Crystal & Case & Method & Remark & O 1s binding energy shift in the initial-state approximation, relative to the O mean in the pristine film [eV] & Initial-state O 1s core-level binding energy shift relative to the same atom in the defect-free structure [eV] \\
\hline
InGaZnO$_4$ in the amorphous phase & O atom (bonded to 2 In and 1 Zn; 3.85 Å from the defect) at an O vacancy (charge +2; the missing O was bonded to 3 In and 1 Ga; nearest metals In at 2.1 Å, Ga at 2.3 Å, In at 2.5 Å, In at 3.0 Å and Ga at 3.3 Å) & r2SCAN & not checked against measurements; a learned potential made the glass; includes a lasting rearrangement of the glass; without the cell's charged background, about 0.2 eV higher per unit of positive charge; with the core hole its sign may differ & -0.03 & 0.29 \\